First-principles data

1 ML H(fcc)/Ru(0001), surface Ru atom (bonded to 3 H and 9 Ru, and to Si of the adsorbate; 0.1 Å above the adsorbate-free surface's top heavy atom) beside intact adsorbed SiH3(NEt2), coverage 0.99 per nm² | PBEsol ΔSCF on r2SCAN+rVV10 geometries (remark: its lab check passed, but had no case like this) | BE(Ru 3d5/2) relative to the Fermi edge with single-line experimental calibration: 279.75 eV | ruthenium 3d5/2 core-electron binding energy shift (ΔCEBE) from the same level in the substrate: -0.25 eV